- monoclinic ZrO2 [P21/c], Si on Zr's site next to Si on Zr's site, charge +1, spin 1/2, about C1 symmetry, nucleus: Zr with 7 O at 2.04 to 2.37 Å, 2.16 Å from the atom with the most spin: PBEsol on HSE06 geometries C_Q(⁹¹Zr) 28.6 MHz, Voronoi atomic spin population ρ -0.004 electrons
- ZrHfO4 [Pc, #7], oxygen vacancy defect complexed with a lanthanum atom occupying a hafnium lattice site, polar orthorhombic phase, Hf and Zr in alternate (001) planes, charge +2, spin 1/2, on the O site with 2 Hf and 1 Zr at a mean 2.11 Å, about C1 symmetry, nucleus: Zr with 7 O at 2.05 to 2.23 Å, 3.16 Å from the atom with the most spin: HSE06 (remark: the defect's images may have set the spin's place) C_Q(⁹¹Zr) 16.3 MHz, EFG asymmetry (V_xx − V_yy)/V_zz 0.63, Voronoi atomic spin population ρ -0.006 electrons, atomic s spin population ρ_s (PAW sphere) -0.001 electrons, d-orbital spin population in the atom's PAW sphere -0.004 electrons